Simulation summary

HSE06@PBE gives ordered Mg0.5Zn0.5Se [No. 156] (+1.6% biaxial strain in the (0001) plane, other dimensions held) a calculated band-gap energy of 2.5 eV. HSE06@PBE predicts that InAlS3 [No. 148] has a calculated band-gap energy of 2.4 eV. r2SCANh predicts that ScGaB2N4 [No. 111] (-0.8% uniaxial strain along [110]) has a calculated band-gap energy of 3.5 eV. LDA gives Sn2PtS5Se [No. 156] a calculated band-gap energy of 0.3 eV.